Computed values

diamond-cubic germanium, Mo at an interstitial site
functional: HSE06
distance from the Mo atom to its nearest neighbour, Ge (charge +1): 2.47 Å
distance from the Mo atom to its nearest neighbour, Ge (charge 0): 2.46 Å